First-principles data

KScS2 (#5) by r2SCAN meta-GGA => D_calc 1.740 g/cm^3, mean distance to the closest neighbouring atom 2.611 Å, lattice constant a 12.94 Å, b lattice parameter 6.938 Å, lattice parameter c 6.580 Å, β (conventional cell) 106.7 deg
Mn3Ge (#221), uniaxially strained by -1.5% along [001] by DFT (PBEsol) => D_calc 8.509 g/cm^3, mean distance to the closest neighbouring atom 2.531 Å, d_min(Mn–first shell) 2.531 Å, first-shell Mn bond distance (max.) 2.559 Å, ⟨ε_⊥⟩ 0.701 %
Y6Te2S (#12) by r2SCAN meta-GGA (remark: doubtful: the cell's symmetry or starting geometry may have kept it from a lower structure) => D_calc 4.981 g/cm^3, mean distance to the closest neighbouring atom 2.912 Å, lattice constant a 15.08 Å, b lattice parameter 3.956 Å, lattice parameter c 9.545 Å, β (conventional cell) 106.0 deg
Cd6Au (#148) by DFT (PBEsol) => D_calc 10.25 g/cm^3, mean distance to the closest neighbouring atom 2.911 Å, lattice constant a 7.726 Å, lattice parameter c 8.197 Å, average Au-site bond length (12 nearest neighbors) 3.031 Å
V4CrSi3 (#140) by r2SCAN meta-GGA => D_calc 5.619 g/cm^3, mean distance to the closest neighbouring atom 2.421 Å, lattice constant a 9.285 Å, lattice parameter c 4.663 Å, average V-site bond length (15 nearest neighbors) 2.764 Å
GeO (#129) by r2SCAN+rVV10 => D_calc 5.251 g/cm^3, mean distance to the closest neighbouring atom 1.903 Å, lattice constant a 3.170 Å, lattice parameter c 5.579 Å, average O-site bond length (6 nearest neighbors) 2.290 Å
ScAuP2Se6 (#163) by r2SCAN+D3(BJ) => D_calc 5.385 g/cm^3, mean distance to the closest neighbouring atom 2.310 Å, lattice constant a 6.435 Å, lattice parameter c 13.37 Å, average Au-site bond length (6 nearest neighbors) 2.876 Å
Cs2USe4 (I4/mmm) by r2SCAN meta-GGA => D_calc 5.098 g/cm^3, mean distance to the closest neighbouring atom 2.960 Å, lattice constant a 5.449 Å, lattice parameter c 17.99 Å, mean first-shell distance at the Se site 2.683 Å
LaSnSbO6 (#162) by HSE06 hybrid DFT => D_calc 6.066 g/cm^3, mean distance to the closest neighbouring atom 2.060 Å, lattice constant a 5.334 Å, lattice parameter c 10.56 Å
HfZr2Pt4Bi4 (#39) by r2SCAN meta-GGA => D_calc 12.15 g/cm^3, mean distance to the closest neighbouring atom 2.749 Å, lattice constant a 9.233 Å, b lattice parameter 9.232 Å, lattice parameter c 12.68 Å
RuNiCu3Al5 (P4mm) by DFT (PBEsol) => D_calc 6.329 g/cm^3, mean distance to the closest neighbouring atom 2.531 Å, lattice constant a 2.981 Å, lattice parameter c 14.33 Å, average Ru-site bond length (8 nearest neighbors) 2.528 Å
Cd2Mg2SeTe3 (#156) by r2SCAN meta-GGA => D_calc 4.674 g/cm^3, mean distance to the closest neighbouring atom 2.747 Å, lattice constant a 4.519 Å, lattice parameter c 14.77 Å, average Mg-site bond length (4 nearest neighbors) 2.746 Å
cubic ZnO2, uniaxially strained by +2% along [110] by r2SCAN meta-GGA => D_calc 5.517 g/cm^3, mean distance to the closest neighbouring atom 1.692 Å, d_min(Zn–first shell) 2.085 Å, first-shell Zn bond distance (max.) 2.121 Å, ⟨ε_⊥⟩ -0.618 %; vs measured: unstrained ZnO2 (cubic, Pa-3): density 5.6 g/cm³ (X-ray density, Z = 4)
NbWMo2Se8 (#44) by r2SCAN+D3(BJ) => D_calc 7.311 g/cm^3, mean distance to the closest neighbouring atom 2.535 Å, lattice constant a 3.344 Å, b lattice parameter 25.82 Å, lattice parameter c 5.789 Å, average Nb-site bond length (6 nearest neighbors) 2.573 Å
NiZn2Al (#194) by r2SCAN meta-GGA => D_calc 6.609 g/cm^3, mean distance to the closest neighbouring atom 2.414 Å, lattice constant a 4.059 Å, lattice parameter c 7.623 Å, average Ni-site bond length (11 nearest neighbors) 2.560 Å
Y4CuAuZn2 (Pmm2) by r2SCAN meta-GGA => D_calc 6.955 g/cm^3, mean distance to the closest neighbouring atom 3.038 Å, lattice constant a 3.561 Å, b lattice parameter 5.003 Å, lattice parameter c 10.01 Å, average Cu-site bond length (14 nearest neighbors) 3.266 Å